{"formula": "BaSrOTe", "sg": "P4/nmm, tetragonal", "case": "1 + 1 superlattice", "xc": "SCAN", "mean electron effective mass [m_e]": 0.36}
{"formula": "ScGaNb2O8", "sg": "P2, monoclinic", "case": "1 + 1 superlattice", "xc": "r²SCAN", "mean electron effective mass [m_e]": 1.73}
{"formula": "CsRbMg2Sb2", "sg": "P4mm, tetragonal", "xc": "r²SCAN+rVV10", "mean electron effective mass [m_e]": 0.30}
{"formula": "Li2AgAuP4", "sg": "P1", "case": "1 + 1 superlattice", "xc": "N12", "mean electron effective mass [m_e]": 0.45}